| Compound | System | Theory | Remark | Result |
|---|---|---|---|---|
| H interstitial in amorphous In-Zn-O (In:Zn = 1:5) | 150-atom supercell, sample 6 | DD-PBE0 + transition-state theory with r²SCAN prefactors | a learned potential made the glass; the activation energy is too high, to judge by measurements | base-10 logarithm of the defect diffusivity in cm²/s at 100 °C in the +1 charge state -14.0; base-10 logarithm of the defect diffusivity in cm²/s at 200 °C in the +1 charge state -11.4 |
| hydrogen interstitial defect in amorphous In-Ga-Zn oxide of metal composition In:Ga:Zn = 3:1:2 | 168-atom supercell, sample 3 | HISS + transition-state theory with r²SCAN prefactors | a learned potential made the glass; the activation energy is too high, to judge by measurements; corrected for the glass's own relaxation | base-10 logarithm of the defect diffusivity in cm²/s at 100 °C in the +1 charge state -20.0; base-10 logarithm of the defect diffusivity in cm²/s at 200 °C in the +1 charge state -15.9; base-10 logarithm of the defect diffusivity in cm²/s at 300 °C in the +1 charge state -13.2; base-10 logarithm of the defect diffusivity in cm²/s at 400 °C in the +1 charge state -11.4 |
| hydrogen interstitial defect in amorphous In-Ga-Zn oxide of metal composition In:Ga:Zn = 3:2:1 | 174-atom supercell, sample 2 | r²SCAN + transition-state theory | a learned potential made the glass; the activation energy is too high, to judge by measurements | trap-limited defect diffusivity at 100 °C as log10(D in cm²/s), EF at the CBM, trapping in charge state -1 -15.5 |
| H at an interstitial site of a-InGaSnZnO (In:Ga:Sn:Zn = 2:1:1:2) | 145-atom supercell, sample 3 | HISS + transition-state theory with r²SCAN prefactors | a learned potential made the glass; the activation energy is too high, to judge by measurements on In-Ga-Zn oxides | base-10 logarithm of the defect diffusivity in cm²/s at 100 °C in the +1 charge state -16.0; base-10 logarithm of the defect diffusivity in cm²/s at 200 °C in the +1 charge state -12.9; base-10 logarithm of the defect diffusivity in cm²/s at 300 °C in the +1 charge state -11.0; base-10 logarithm of the defect diffusivity in cm²/s at 400 °C in the +1 charge state -9.6 |